Simulation summary

Crystal & Space group & System & Functional & Remark & ²⁹Si isotropic hf coupling (A$_{xx}$ + A$_{yy}$ + A$_{zz}$)/3 [MHz] & ²⁹Si anisotropic hyperfine parameter b (with A∥ = a + 2b) [MHz] \\
\hline
diamond cubic Si & Fd-3m & Au on Si's site next to interstitial Fe, charge -1, spin 2, about Cs symmetry, nucleus: Si with 4 Si at 2.36 Å, 6.05 Å from the atom with the most spin, mean of 2 alike & r2SCAN on HSE06 geometries & the ground state is unsure; the isotropic part lacks core polarization & -6.01 & -0.62 \\
zinc blende Si$_{0.5}$Ge$_{0.5}$ & - & mercury dopant on a silicon site (Hg$_\text{Si}$), an ordered alloy, charge +1, spin 3/2, about Td symmetry, nucleus: Si with 4 Ge at 2.40 Å, 7.87 Å from the atom with the most spin, mean of 12 alike & PBEsol on HSE06 geometries & the ground state is unsure; probably depends on the cell's size; sensitive to the k-mesh; the isotropic part lacks core polarization & -1.71 & -0.79 \\
4H-silicon carbide & P6$_3$mc & gold dopant on a silicon site (Au$_\text{Si}$), 4H polytype, charge -2, spin 1/2, on the hexagonal site of Si, about Cs symmetry, nucleus: Si with 4 C at 1.82 to 1.90 Å, 3.1 Å from the atom with the most spin, mean of 4 alike & DD-PBE0 on HSE06 geometries & the isotropic part lacks core polarization & 10.8 & -0.27 \\
beta-silicon nitride & - & carbon dopant on a silicon site neighboring a hafnium dopant on a silicon site (C$_\text{Si}$–Hf$_\text{Si}$), charge +1, spin 1/2, about C1 symmetry, nucleus: Si with 4 N at 1.73 to 1.74 Å, 1.73 Å from the atom with the most spin & DD-PBE0 on HSE06 geometries & the isotropic part lacks core polarization & 29.5 & 0.66 \\
tetragonal hafnium silicate & I4$_1$/amd & aluminum dopant on a silicon site neighboring a titanium dopant on a hafnium site (Al$_\text{Si}$–Ti$_\text{Hf}$), charge 0, spin 1/2, about Cs symmetry, nucleus: Si with 4 O at 1.63 Å, 3.19 Å from the atom with the most spin & r2SCAN on HSE06 geometries & the isotropic part lacks core polarization & 3.69 & -0.30 \\
zircon (ZrSiO$_4$) & - & fluorine dopant on an oxygen site neighboring an oxygen monovacancy (F$_\text{O}$–V$_\text{O}$), charge -2, spin 1/2, about Cs symmetry, nucleus: Si with 2 O at 1.73 Å and 1 Zr at 2.52 Å, 2.52 Å from the atom with the most spin & DD-PBE0 on HSE06 geometries & the isotropic part lacks core polarization & 82.3 & -13.6 \\
sinoite (disilicon dinitride oxide) & - & carbon dopant on a nitrogen site neighboring an oxygen-on-nitrogen antisite defect (C$_\text{N}$–O$_\text{N}$), charge +1, spin 1/2, about C1 symmetry, nucleus: Si with 1 O at 1.61 Å, 2 N at 1.72 to 1.73 Å and 1 C at 1.81 Å, 1.81 Å from the atom with the most spin & DD-PBE0 on HSE06 geometries & the isotropic part lacks core polarization & 33.8 & -1.10 \\
zinc-blende GaP & F-43m & O on P's site next to Si on Ga's site, charge -1, spin 1/2, about C1 symmetry, nucleus: Si with 1 O at 1.60 Å and 3 P at 2.26 to 2.36 Å, part of the defect, 3.74 Å from the atom with the most spin & r2SCAN on HSE06 geometries & this charge is never the stable one; rough, as it's sensitive to the k-mesh; the isotropic part lacks core polarization & -6.88 & -0.21 \\
α-quartz silica & P3$_2$21 & iridium dopant on a silicon site (Ir$_\text{Si}$), charge -1, spin 1, about C2 symmetry, nucleus: Si with 4 O at 1.60 to 1.62 Å, 3.03 Å from the atom with the most spin, mean of 2 alike & DD-PBE0 on HSE06 geometries & the isotropic part lacks core polarization & 3.56 & -0.52 \\